GGA-PBEsol predicts that a 2D sheet of NbMoS$_2$Se$_2$ (remark: doubtful) has an electron work function of 5.5 eV. GGA-PBEsol gives Y on the Ti site (YTi) in baddeleyite-type TiO$_2$ (12.5% Y substitution) a length of lattice vector a of 4.886 Å, a unit-cell parameter b of 4.925 Å, a c lattice constant of 5.088 Å, a ⟨d⟩ from the doped site to its 7 NNs of 2.213 Å and a relative change in volume per atom of 5.406 %. GGA-PBEsol predicts that a neutral Zn vacancy defect (VZn) in ZnCo$_2$O$_4$ (zinc cobalt oxide) (#227) (calculated in a cell of 28 atoms) has a net μ$_{spin}$ per cell of 2.003 μ_B and a max. atomic spin moment m$_s$ of 0.250 μ_B. SOGGA predicts that the (100) surface of Ir$_2$CuO$_6$ (iridium copper oxide) (#136) (6.7-Å-thick slab) (remark: doubtful: it includes the strain energy of another functional's geometry) has an E$_{surf}$ of 1.7 J m⁻². PET-MAD-S 1.6+D3(BJ) (machine-learned potential) predicts that Hg on the Zn site (HgZn) (site 1 of 2) in Sr$_2$Zn$_2$As$_3$ (strontium zinc arsenide) (#12) (on 1 of 12 sublattice sites) has a ΔE$_{sub}$ of 0.8 eV. RS-DDH gives Cu substituting for Zn (site 1 of 3) in Mg2Zn5O7 (Imm2) (1 in 10) a calculated widest gap in the density of states around E$_F$ of 3.641 eV, a calculated electronic gap between occupied and empty levels of 3.641 eV, a net μ$_{spin}$ per cell of 1 μ_B and a max. atomic spin moment m$_s$ of 0.767 μ_B. r2SCAN meta-GGA gives the (001) surface of intermetallic Zr$_2$TiRh$_3$ (#71) (14.6-Å-thick slab) a near-Fermi-level density of states (DOS, window half-width ≈ 0.2 eV) of 0.505 states/eV per atom. HSE06 hybrid DFT gives the (11$\bar{2}$0) surface of intermetallic Sc$_4$Zn$_3$Al (#166) (11.7-Å-thick slab) a near-Fermi-level density of states (DOS, window half-width ≈ 0.2 eV) of 0.697 states/eV per atom. HSE06 hybrid DFT predicts that ordered In$_{0.2}$Ga$_{0.2}$Al$_{0.6}$Sb (#8) has a calculated VBM–CBM gap of 1.3 eV. r2SCAN meta-GGA predicts that the (001) surface of ScNiP (Pnma) (3.5 Å film) has an electron work function of 2.7 eV. BEEF-vdW gives the (10$\bar{1}$1) surface of Y$_4$SeS$_2$ (#166) (16.6-Å-thick slab) (remark: doubtful: it includes the strain energy of another functional's geometry) an E$_{surf}$ of 1.1 J m⁻². mTASK gives ordered InSe$_{0.5}$S$_{0.5}$ (#44) a m$_e$* of 0.22 m₀.